First-principles data

Calculations on the reaction Si(CH3)(OC(CH3)(CHC(CH3)(O)))* → acac* + SiCH3* on Ru(0001) (acac: acetylacetonate) with rev-vdW-DF2 (remark: not checked against measurements) yield a ΔE_rxn (species adsorbed separately) of -0.06 eV.